HSE06 run on Sn2ScGe (Cmcm, No. 63) (remark: doubtful: it includes the strain energy of another functional's geometry) finished: formation enthalpy = -0.26 eV per atom
HSE06 run on CuNiCo4 (P3m1, No. 156) finished: formation enthalpy = -0.05 eV per atom